Calculated properties

Q: What does DD-RSH-CAM give for an interstitial chlorine atom in ordered AlSb0.75As0.25 (P-43m) (ordered alloy)?
A: The nearest-neighbour distance dNN of Cl (neighbour: Al), charge +1 is 2.26 Å.